Computed values

ZrCu4S4 (I-42m, #121), -0.8% biaxial strain parallel to (110)
functional: PBEsol
lowest zone-center optical phonon frequency (negative if imaginary): 59.45 cm⁻¹
ε∞ (isotropic average): 9.309
direction-averaged n(0): 3.051

BiIn2NaI6 (R3, #146)
functional: PBEsol
lowest zone-center optical phonon frequency (negative if imaginary): 25.28 cm⁻¹
ε∞ (isotropic average): 5.807
direction-averaged n(0): 2.410

wurtz-stannite Cu2MgSiS4, +1% biaxial strain parallel to (001)
functional: PBEsol
lowest zone-center optical phonon frequency (negative if imaginary): 58.23 cm⁻¹
ε∞ (isotropic average): 6.880
direction-averaged n(0): 2.623

Y2N (R-3m, #166)
functional: PBEsol
lowest zone-center optical phonon frequency (negative if imaginary): 27.29 cm⁻¹

Zr2NaPTe2 (R-3m, #166)
functional: HSE06
lowest zone-center optical phonon frequency (negative if imaginary): 78.82 cm⁻¹

WHfTiC3 (Imm2, #44)
functional: PBEsol
lowest zone-center optical phonon frequency (negative if imaginary): 132.2 cm⁻¹

AuCuIn2S4 (I-4)
functional: PET-OMAD-S (machine-learned potential)
lowest zone-center optical phonon frequency (negative if imaginary): -32.50 cm⁻¹

Al2Ti (P6222, #180)
functional: PBEsol
lowest zone-center optical phonon frequency (negative if imaginary): -100.3 cm⁻¹

MgCdHg4Te6 (P3m1)
functional: PET-OMat-S (machine-learned potential)
lowest zone-center optical phonon frequency (negative if imaginary): 15.75 cm⁻¹

Ru4Nb5Hf3 (I4/mmm, #139), -2% uniaxial deformation along [001]
functional: PBEsol
lowest zone-center optical phonon frequency (negative if imaginary): 77.57 cm⁻¹

Ag2ZnPbSe4 (I-42m), at 3 GPa
functional: PBEsol
lowest zone-center optical phonon frequency (negative if imaginary): 24.67 cm⁻¹

HfZr2S3Se3 (P3m1)
functional: rVV10
lowest zone-center optical phonon frequency (negative if imaginary): 20.27 cm⁻¹

ZrSiC2 (P3m1, #156), under 10 GPa pressure
functional: PBEsol
lowest zone-center optical phonon frequency (negative if imaginary): 161.8 cm⁻¹

H (hydrogen) (P63/mmc, #194), under 1 GPa pressure
functional: r2SCAN+D3(BJ)
remark: doubtful: two programs disagree under rVV10
lowest zone-center optical phonon frequency (negative if imaginary): -211.8 cm⁻¹

Ga5N4Sb (Cm)
functional: PBEsol
lowest zone-center optical phonon frequency (negative if imaginary): 54.23 cm⁻¹

Ru2YP2 (I4/mmm, #139)
functional: r2SCAN
lowest zone-center optical phonon frequency (negative if imaginary): 96.16 cm⁻¹

RuMo (Pmma, #51)
functional: HSEsol
lowest zone-center optical phonon frequency (negative if imaginary): -55.29 cm⁻¹

ZrLi2K2Se4 (C2/m, #12)
functional: PBEsol
lowest zone-center optical phonon frequency (negative if imaginary): 61.07 cm⁻¹

AlAu6Ta (P4/mmm, #123), in the TaPt6Al lattice
functional: PET-OMat-S (machine-learned potential)
lowest zone-center optical phonon frequency (negative if imaginary): 59.12 cm⁻¹

GaCuMg4 (I422, #97)
functional: PET-OMat-S (machine-learned potential)
lowest zone-center optical phonon frequency (negative if imaginary): 118.0 cm⁻¹

tau-manganese aluminum (P4/mmm, #123)
functional: AM05
lowest zone-center optical phonon frequency (negative if imaginary): 306.6 cm⁻¹

Al4AsBi3 (P-43m, #215)
functional: SevenNet-0 (machine-learned potential)
lowest zone-center optical phonon frequency (negative if imaginary): 52.98 cm⁻¹

AlGaNSb (R3m, #160)
functional: PET-OMAD-S (machine-learned potential)
lowest zone-center optical phonon frequency (negative if imaginary): -31.84 cm⁻¹

NiTiSi4 (R-3m, #166)
functional: PBEsol
lowest zone-center optical phonon frequency (negative if imaginary): 157.1 cm⁻¹

GaOCl (gallium oxychloride) (P21/m, #11)
functional: rVV10
lowest zone-center optical phonon frequency (negative if imaginary): 54.87 cm⁻¹

BBr3 (tribromoborane) (P63/m, #176), under 2 GPa pressure
functional: PET-OMAD-S+D3(BJ) (machine-learned potential)
lowest zone-center optical phonon frequency (negative if imaginary): 44.40 cm⁻¹

Cu5Ag (P4/mmm, #123)
functional: BEEF-vdW
lowest zone-center optical phonon frequency (negative if imaginary): 74.67 cm⁻¹

La2Pd2PBiO2 (P4mm, #99), under 10 GPa pressure
functional: PBEsol
lowest zone-center optical phonon frequency (negative if imaginary): 60.76 cm⁻¹

ZnSrSeO5 (C2/c, #15), in the SrZnTeO5 lattice
functional: r2SCAN
lowest zone-center optical phonon frequency (negative if imaginary): -193.9 cm⁻¹

SnAlNaTeSe3 (P1, #1), under 2 GPa pressure
functional: r2SCAN
lowest zone-center optical phonon frequency (negative if imaginary): 47.47 cm⁻¹
ε∞ (isotropic average): 5.846
direction-averaged n(0): 2.418

Mn4Ce4SiGe3 (I4mm, #107), under 20 GPa pressure
functional: PBEsol
lowest zone-center optical phonon frequency (negative if imaginary): 50.20 cm⁻¹

NiTiGe (Pnma, #62)
functional: PET-OMat-S+D3(BJ) (machine-learned potential)
lowest zone-center optical phonon frequency (negative if imaginary): 104.2 cm⁻¹